compound	space group	case	theory	remark	result
alpha-aluminum(III) oxide	R-3c	point defect Te_{O}, total magnetization (μB): 1 for q = +3, 0 for q = +2, metastable minimum for q = +3	HSE06	one charge is never the lowest (negative U)	total mass-weighted distortion ΔQ (+3/+2) 2.28 amu^½ Å; maximum displacement of any atom between the q = +3 and q = +2 geometries 0.15 Å
interstitial O near SiO2 on the (0001)/(000-1) faces of 4H-SiC, model 3	-	0.7 Å into the amorphous SiO2 from interface 1, the Si face, (0001), of 4H-SiC against SiO2, bonded to 1 C + 1 Si at charge +2, bonded to 2 Si at charge -2	HSE06	one site in one model; this method missed its lab check; includes rebonding	mass-weighted distortion ΔQ (+2/0) 4.9 amu^½ Å
rutile TiO2	P42/mnm	Os on Ti's site, net spin 2 μB at charge 0 and 1 μB at charge -1	HSE06	depends on the cell's size	total mass-weighted distortion ΔQ (0/-1) 2.55 amu^½ Å; maximum displacement of any atom between the q = 0 and q = -1 geometries 0.12 Å
beta-Ga2O3	C2/m	K on Ga's site, on the Ga site with 4 O neighbours at a mean 1.84 Å, net spin 4 μB at charge +2 and 3 μB at charge +1, in a metastable form at charge +1	DD-r2SCAN	the same atoms are lower as another defect; the spin is unsure	total mass-weighted distortion ΔQ (+2/+1) 2.62 amu^½ Å; maximum displacement of any atom between the q = +2 and q = +1 geometries 0.14 Å
ordered Hf0.5Zr0.5O2	Pc	point defect N_{O}, O position, neighbour shell 2 Hf + 2 Zr averaging 2.19 Å, spin moment 1 μB at q = 0, 0 μB at q = -1, metastable at q = 0	HSE06	one charge is never the lowest (negative U)	total mass-weighted distortion ΔQ (0/-1) 3.00 amu^½ Å; maximum displacement of any atom between the q = 0 and q = -1 geometries 0.13 Å
gallium monoarsenide	-	V_{As}–O_{As}, total magnetization (μB): 1 for q = -1, 0 for q = -2, metastable minimum for q = -1	HISS	one charge is never the lowest (negative U); the same atoms are lower as another defect	total mass-weighted distortion ΔQ (-1/-2) 9.52 amu^½ Å; maximum displacement of any atom between the q = -1 and q = -2 geometries 0.89 Å
4H-carborundum	-	F_{i}–Mg_{Si}, at a hexagonal (h) Si lattice site, total spin moment 1 μB in the -2 charge state and 0 μB in the -3 charge state	HSE06	one charge is never the lowest (negative U); the pair isn't bound at some charges	total mass-weighted distortion ΔQ (-2/-3) 1.36 amu^½ Å; maximum displacement of any atom between the q = -2 and q = -3 geometries 0.18 Å
wurtzite GaN	P63mc	Si on Ga's site next to a vacancy of Ga, net spin 1 μB at charge +1 and 2 μB at charge 0	HSE06	the spin is unsure; may be a broken-symmetry spin state	total mass-weighted distortion ΔQ (+1/0) 1.82 amu^½ Å; maximum displacement of any atom between the q = +1 and q = 0 geometries 0.17 Å
hexagonal La2O3	P-3m1	Sn on La's site, net spin 0 μB at charge +1 and 1 μB at charge 0, in a metastable form at charge 0	HISS	one charge is never the lowest (negative U)	total mass-weighted distortion ΔQ (+1/0) 7.67 amu^½ Å; maximum displacement of any atom between the q = +1 and q = 0 geometries 0.73 Å
Si on Hf's site near the interface of Hf0.5Zr0.5O2/SiO2 on Si(001)	-	0.8 Å into the amorphous SiO2 from interface 2, the first interface of SiO2 with Hf0.5Zr0.5O2, at a site bonded to 5 O	HSE06	one site in one model; one charge is only metastable; includes a wider rearrangement of the stack; not converged with the cell's size; this method missed its lab check; includes rebonding	mass-weighted distortion ΔQ (0/-1) 23.0 amu^½ Å
interstitial O near the interface of amorphous HfO2 on amorphous In2O3	-	0.3 Å into the amorphous HfO2 from interface 2, bonded to 1 Hf + 2 O at charge +2, bonded to 3 Hf at charge -2	HSE06	one site in one model; a metastable level; this method missed its lab check; includes rebonding	mass-weighted distortion ΔQ (+2/+1) 12.7 amu^½ Å
V_Ga near the Si3N4/Al0.25Ga0.75N interface on the polar faces of Al0.25Ga0.75N	-	0.7 Å into the Al0.25Ga0.75N from interface 1, the metal face, (0001), of Al0.25Ga0.75N against Si3N4, site bonded to 4 N	HSE06	one site in one model; includes a wider rearrangement of the stack; not converged with the cell's size; this method missed its lab check; includes rebonding	mass-weighted distortion ΔQ (+3/+1) 8.4 amu^½ Å
In vacancy close to the In0.5Ga0.5As(110)/Al2O3 interface	-	2.6 Å into the In0.5Ga0.5As from interface 2, lower (110) In0.5Ga0.5As surface against Al2O3, 4 As nearest neighbours	HSE06	one site in one model; one charge is only metastable; the defect moves or rebonds away from this site; includes a wider rearrangement of the stack; not converged with the cell's size; an unsure charge correction; this method missed its lab check; includes rebonding	mass-weighted distortion ΔQ (+1/-1) 37.4 amu^½ Å
quartz (silicon(IV) oxide)	P3221	H_{i}–V_{Si}, total magnetization (μB): 1 for q = -2, 0 for q = -3, metastable minimum for q = -3	r2SCAN	one charge is never the lowest (negative U); an unsure charge correction	total mass-weighted distortion ΔQ (-2/-3) 12.61 amu^½ Å; maximum displacement of any atom between the q = -2 and q = -3 geometries 1.22 Å
diamond cubic Si	Fd-3m	Bi on Si's site next to C on Si's site, net spin 1 μB at charge 0 and 0 μB at charge -1	HISS	-	total mass-weighted distortion ΔQ (0/-1) 1.19 amu^½ Å; maximum displacement of any atom between the q = 0 and q = -1 geometries 0.20 Å
zinc-blende CdTe	F-43m	interstitial Te, net spin 0 μB at charge +2 and 1 μB at charge +1	r2SCAN	the same atoms are lower as another defect; one charge would lose its carrier to a band	total mass-weighted distortion ΔQ (+2/+1) 18.78 amu^½ Å; maximum displacement of any atom between the q = +2 and q = +1 geometries 1.32 Å
rutile tin(IV) oxide	P42/mnm	point defect Sc_{Sn}, total magnetic moment 2 μB for q = +1 and 1 μB for q = 0	HSE06	-	total mass-weighted distortion ΔQ (+1/0) 3.12 amu^½ Å; maximum displacement of any atom between the q = +1 and q = 0 geometries 0.17 Å
Si2N2O	Cmc21	F on O's site, net spin 1 μB at charge 0 and 0 μB at charge -1, in a metastable form at charge 0	HISS	one charge is never the lowest (negative U); it has rearranged away from the named sites	total mass-weighted distortion ΔQ (0/-1) 6.99 amu^½ Å; maximum displacement of any atom between the q = 0 and q = -1 geometries 0.93 Å
bixbyite scandium sesquioxide	-	point defect N_{O}, total magnetization (μB): 1 for q = +4, 2 for q = +3, metastable minimum for q = +4	DD-r2SCAN	may be a broken-symmetry spin state; one charge is never the lowest (negative U); an unsure charge correction	total mass-weighted distortion ΔQ (+4/+3) 2.19 amu^½ Å; maximum displacement of any atom between the q = +4 and q = +3 geometries 0.23 Å